clean NiSi(010) (Pnma setting, b the shortest axis), Cl atom (in Cl2Ga; bonded to Ga, and to Ni of the surface) of reacted GaCl3 (split into Cl2Ga (on Ni and Si) and Cl (on Si)), 0.89 nm⁻² coverage
functional: r2SCAN+rVV10
remark: the thin slab distorts; the surface is metastable, as it has a lower form; other products may be lower
interatomic distance between bonded Cl and Ga atoms: 2.36 Å
adsorbate–surface Cl–Ni bond length: 2.32 Å
vertical distance above the highest heavy atom of the adsorbate-free surface: 2.2 Å

amorphous Al2O3 surface with OH at an areal density of 7.2 nm⁻², Cl atom (bonded to Ga; accepting an H bond from O; one of 3 alike) of intact adsorbed GaCl3, 0.90 nm⁻² coverage
functional: r2SCAN+rVV10
remark: one small patch, and a learned potential made the glass; the surface is metastable, as it has a lower form; a bond of the surface opens
interatomic distance between bonded Cl and Ga atoms: 2.16 Å
H-bond distance as acceptor, measured to the H on the donor O: 2.38 Å
vertical distance above the highest heavy atom of the adsorbate-free surface: 1.9 Å

bare GaAs(110), Cl atom (bonded to Ga of the surface) of the adsorbed product of the step MoO2Cl2 → MoO2Cl* + Cl*, coverage 0.74 per nm²
functional: r2SCAN+rVV10
remark: the product may have lower forms
adsorbate–surface Cl–Ga bond length: 2.18 Å
vertical distance above the highest heavy atom of the adsorbate-free surface: 1.6 Å

amorphous InGaZnO4 surface with OH at an areal density of 6.9 nm⁻², Cl atom (bonded to Ga) of intact adsorbed GaCl3, 0.86 nm⁻² coverage
functional: r2SCAN+rVV10
remark: one small patch, and a learned potential made the glass; the surface is metastable, as it has a lower form; at best metastable, as a reacted form is lower
interatomic distance between bonded Cl and Ga atoms: 2.13 Å
vertical distance above the highest heavy atom of the adsorbate-free surface: 3.1 Å

bare Ru(0001), Cl atom (bonded to Ga, and to Ru of the surface; one of 3 alike) of intact adsorbed GaCl3, coverage 0.99 per nm²
functional: r2SCAN+rVV10
remark: at best metastable, as a reacted form is lower
interatomic distance between bonded Cl and Ga atoms: 2.25 Å
adsorbate–surface Cl–Ru bond length: 2.63 Å
vertical distance above the highest heavy atom of the adsorbate-free surface: 2.6 Å

bare NiAl(110), Cl atom (bonded to Ga, and to Al of the surface; one of 2 alike) of intact adsorbed GaCl3, coverage 1.08 per nm²
functional: r2SCAN+rVV10
remark: at best metastable, as a reacted form is lower
interatomic distance between bonded Cl and Ga atoms: 2.39 Å
adsorbate–surface Cl–Al bond length: 2.36 Å
vertical distance above the highest heavy atom of the adsorbate-free surface: 2.5 Å